Q: What does AM05 give for CuInBr4 (space group I-4)?
A: The elastic constant C33 is 14.32 GPa, the elastic constant C44 is 6.79 GPa, the Poisson's ratio (Hill average) is 0.191, the longitudinal speed of sound in a polycrystal is 1.635 km/s, the transverse speed of sound in a polycrystal is 1.010 km/s and the elastic Debye temperature is 103.0 K.

Q: What does PET-OMat-S (machine-learned potential) give for Hg4 N12 P6 S1 (space group I4̄3m, cubic)?
A: The bulk modulus is 149 GPa.

Q: What does revM06 give for Bi2Se3 (space group P31c) (+1% biaxial strain in the (10-10) plane)?
A: The calculated smallest direct gap is 2.614 eV.
In the lab, unstrained Bi2Se3 (tetradymite, R-3m) shows a band gap of 0.27 eV (298 K).

Q: What does DFT-PBEsol give for Al6 As1 N1 P4 (space group P3m1, trigonal)?
A: The onset of strong absorption (10 per μm) is 3.202 eV, the reflectance at 589 nm is 28.69 %, the refractive index at 589 nm is 3.300, the extinction coefficient at 589 nm is 0.145, the refractive index at 193 nm is 1.512 and the extinction coefficient at 193 nm is 2.697.

Q: What does DFT-HSE06 give for As2 Ba2 Mn1 O2 Zn2 (space group I4/mmm, tetragonal) (ferromagnetically ordered)?
A: The largest spin moment on one atom is 4.471 μB.

Q: What does DFT-PBEsol give for ScBi2SeS3Cl (space group Cm) (+0.75% biaxial strain in the (001) plane) (remark: doubtful: it relaxed to a cell whose proportions differ from the given one's by over 8%)?
A: The energy relative to the unstrained cell is 0.735 meV/atom and the mean in-plane stress, positive in tension is 0.853 GPa.

Task: estimate the HSE06+BSE result for Y₃LuSc₂O₉ (yttrium lutetium scandium oxide) (space group P3m1, trigonal).
Answer: refractive index at 589 nm with excitons 2.087

Task: estimate the DFT-PBEsol result for the Fe-Co-Mn-Ni compound Fe₃CoMnNi (space group P4mm, tetragonal).
Answer: density of states within about 0.2 eV of the Fermi level 1.356 states/eV per atom, spin polarisation near the Fermi level -26.32 % and largest spin moment on one atom 2.680 μB

Q: What does PBEsol+SOC give for UFeS₃ (uranium iron sulfide) (space group Cmcm, orthorhombic) (+2.4% [001] uniaxial strain)?
A: The magnetic moment is 0.35 μB per atom.

Q: What does SevenNet-l3i5 (machine-learned potential) give for Zr₆NiSe₂ (zirconium nickel selenide) (space group P6̄2m, hexagonal) (remark: without LO-TO splitting)?
A: The highest zone-center phonon is 234 cm⁻¹.

Q: What does DFT-r2SCAN give for the Cu-Ag compound Cu₄Ag (space group I4/m, tetragonal)?
A: The density is 9.477 g/cm³, the mean distance to the nearest neighbour is 2.550 Å, the lattice constant a is 5.880 Å, the lattice constant c is 3.669 Å and the mean distance from the Cu site to its 12 nearest neighbours is 2.614 Å.

Q: What does M06-SX give for TiTaO₄ (titanium tantalum oxide) (space group P2₁/c, monoclinic)?
A: The largest spin moment on one atom is 0.881 μB.

Task: estimate the DFT-r2SCAN result for Ir3Au2 (space group R-3m).
Answer: formation energy 0.29 eV per atom

Task: estimate the PBE0 result for MgCu2F12 (space group P-4m2).
Answer: calculated smallest direct gap 2.346 eV

Q: What does DFT-r2SCAN give for Br5 Cs2 Hf1 I1 (space group I4mm, tetragonal) (-2% isotropic strain within the (110) plane)?
A: The hole mass (harmonic mean over directions) is 0.892 m_e, the energy relative to the unstrained cell is 2.083 meV/atom and the mean in-plane stress, positive in tension is -0.423 GPa.

Task: estimate the mBEEF result for Al1 As2 Cu2 Hf2 Si1 (space group P4̄m2, tetragonal).
Answer: calculated band gap 0.00 eV

Q: What does rev-vdW-DF2 give for Al4 S1 Sb4 Zn1 (space group R3m, rhombohedral) (remark: doubtful: it includes the strain energy of another functional's geometry)?
A: The formation energy is -0.28 eV per atom.

Task: estimate the DFT-r2SCAN result for Na4TaNb3N8 (space group P-4).
Answer: formation energy -1.05 eV per atom

Task: estimate the DFT (LDA) result for Pb3 Se1 Te5 Zn3 (space group P3m1, trigonal) (same cell size and shape as Cd₃Zn₃SeTe₅).
Answer: density of states within about 0.4 eV of the Fermi level 0.145 states/eV per atom

Q: What does SOGGA give for Ce2 Cu2 O2 S1 Te1 (space group Imma, orthorhombic)?
A: The formation energy is -1.83 eV per atom.

Q: What does DFT-PBEsol give for SrH4O2Br2 (space group C2/m) (remark: doubtful)?
A: The lattice constant a is 9.680 Å.

Q: What does DFT-PBEsol give for L10 MnGa (space group P4/mmm, tetragonal) (+3% [110] uniaxial strain) (remark: not the ground state)?
A: The magnetic moment is 0.00 μB per atom.

Task: estimate the r2SCAN0 result for copper zinc germanium sulfide (space group Ama2, orthorhombic).
Answer: calculated band gap 2.44 eV
Measurements on Cu2ZnGeS4 (wurtz-stannite, Pmn21) find a band gap of 2.25 eV (direct).

Task: estimate the DFT-r2SCAN result for the Nb-Mo-W compound NbMoW₅ (space group Cm, monoclinic) (+1.5% isotropic strain within the (001) plane).
Answer: lattice constant a 7.925 Å, lattice constant b 4.573 Å, lattice constant c 6.881 Å, density 15.99 g/cm³, mean distance to the nearest neighbour 2.701 Å and shortest distance from Nb to its first shell of neighbours 2.733 Å